Computed values

compound  system  method  sheet deformation energy [eV]
Ir adatom on free-standing single-layer 1H-MoS2 with a 21.8° tilt boundary of 5- and 7-fold rings containing Mo-Mo bonds  at the transition state for passing through  r²SCAN+rVV10  3.41
individual Ni atom on a free-standing 1H-MoSe2 membrane with a single-atom Mo vacancy  at the transition state for passing through  r²SCAN+rVV10  0.12